First-principles data

* CoZnO2 (space group P3m1), +0.75% biaxial strain in the (0001) plane: PET-OMat-S (machine-learned potential) (remark: not the ground state) E(ε) − E(0) 0.957 meV per atom, mean in-plane normal stress in the tension-positive convention 1.614 GPa
* ScIn<sub>2</sub>GaN<sub>4</sub> (space group Cmmm), (001) biaxial strain, ε<sub>∥</sub> = +2.4%, ε<sub>⊥</sub> = 0: CHGNet 0.3.0+D3(BJ) (machine-learned potential) E(ε) − E(0) 11.34 meV per atom, mean in-plane normal stress in the tension-positive convention 5.877 GPa
* Mg<sub>6</sub>CdZnSe<sub>8</sub> (space group Cmmm), +1% isotropic strain within the (100) plane: DFT (LDA) E(ε) − E(0) 1.648 meV per atom, mean in-plane normal stress in the tension-positive convention 1.415 GPa
* Hf<sub>2</sub>ZrSSe<sub>5</sub> (space group P3m1), (0001) biaxial strain, ε<sub>∥</sub> = +1.6%, ε<sub>⊥</sub> = 0: vdW-DF-C09 E(ε) − E(0) 5.905 meV per atom, mean in-plane normal stress in the tension-positive convention 2.314 GPa
* LaPb<sub>2</sub>NbO<sub>6</sub> (space group Amm2), (001) biaxial strain, ε<sub>∥</sub> = +1.5%, ε<sub>⊥</sub> = 0: MACE-MPA-0+D3(BJ) (machine-learned potential) E(ε) − E(0) 4.091 meV per atom, mean in-plane normal stress in the tension-positive convention 2.356 GPa
* BaNCTeCl (space group P2<sub>1</sub>/m), -2.4% isotropic strain within the (100) plane: PET-OMat-S (machine-learned potential) E(ε) − E(0) 2.672 meV per atom, mean in-plane normal stress in the tension-positive convention -0.723 GPa
* Na<sub>3</sub>CuO<sub>3</sub> (space group P4<sub>2</sub>/mnm), +1.5% isotropic strain within the (110) plane: SevenNet-0 (machine-learned potential) E(ε) − E(0) 2.058 meV per atom, mean in-plane normal stress in the tension-positive convention 1.557 GPa
* SnCd<sub>3</sub>Se<sub>2</sub>Te<sub>2</sub> (space group C2/m), +1% isotropic strain within the (001) plane: PET-OMAD-S (machine-learned potential) E(ε) − E(0) 1.463 meV per atom, mean in-plane normal stress in the tension-positive convention 0.915 GPa